Simulation summary

At the MACE-MPA-0 (machine-learned potential) level, iridium substituting for rhodium in tetragonal BaP2Rh2 (I4/mmm) (sublattice concentration 1/10) shows a ΔE_sub of 0.30 eV. According to PBEsol, orthorhombic Au2BaS4Sn (I222) has a calculated band-gap energy of 0.62 eV. According to r²SCAN, the trigonal Al3CoCu2 (11-20) surface (P3m1) (5.4 Å thick film) has an electron work function of 4.28 eV. According to PET-OMAD-S (machine-learned potential), tetragonal Al4HfTi2 (I4/mmm) has a frequency of the lowest Γ-point optical mode (negative values denote imaginary frequencies) of 102.6 cm⁻¹. At the rev-vdW-DF2 level, monoclinic PdSe3Si (C2/m) shows a strong optical absorption onset E_onset at 10 μm⁻¹ of 1.502 eV, an optical reflectance for 589 nm light of 41.66 %, a refractive index at 589 nm of 4.268, a 589 nm extinction coefficient of 1.229, a refractive index at 193 nm of 1.892 and a 193 nm extinction coefficient of 1.869. According to PET-OMAD-S (machine-learned potential), tetragonal Bi2KMg2Rb (P4mm) has an atomic volume of 34.0 Å³/atom. At the r²SCAN level, a neutral tantalum antisite on the titanium site in trigonal SiTaTi (P31m) (supercell size: 27 atoms) shows a density of states within about 0.4 eV of the Fermi energy of 0.781 states/eV per atom. At the r2SCAN+D3(BJ)-ATM level, a neutral In vacancy (site 2 of 4) in In2PSb (P1) (32-atom cell, from the pure elements) shows a formation energy of 2.85 eV. At the PET-OMat-S (machine-learned potential) level, a neutral nickel antisite on the gallium site in tetragonal AsGa2Ni9 (P4/mmm) (48-atom supercell, referenced to the pure elements) shows a formation energy of 1.52 eV. At the r²SCAN level, tetragonal CsCuO (I4/mmm) shows a K_0 of 27 GPa. According to r²SCAN, TiPdAu (I4mm) has a formation energy per atom of -0.64 eV atom⁻¹. At the r2SCAN+SOC level, gallium substituting for palladium in orthorhombic Pd2Ta (Immm) (sublattice concentration 1/18) shows a ΔE_sub of 0.13 eV. According to r2SCAN+D3(BJ)-ATM, oxygen substituting for nitrogen (site 1 of 3) in monoclinic N5Zr6 (C2/m) (sublattice concentration 1/15) has a density of states within about 0.4 eV of the Fermi energy of 0.370 states/eV per atom. According to HSE06, the tetragonal Ag2CuMg (100) surface (I4/mmm) (10.0 Å thick film) has an electron work function of 3.92 eV. At the r²SCAN level, PdAuCu4Al6 (I4/mmm) shows a calculated density of 7.306 g cm⁻³, an average nearest-neighbour interatomic distance of 2.577 Å, a lattice parameter along the a axis of 4.240 Å, a unit cell dimension c of 18.19 Å, a Pd–neighbour distance averaged over the 14 closest atoms of 2.834 Å and an Au–neighbour distance averaged over the 14 closest atoms of 2.842 Å. At the HSE06 level, the (001) surface of Pt2Cu (Cmcm) (5.8 Å film) shows an electron work function of 5.36 eV.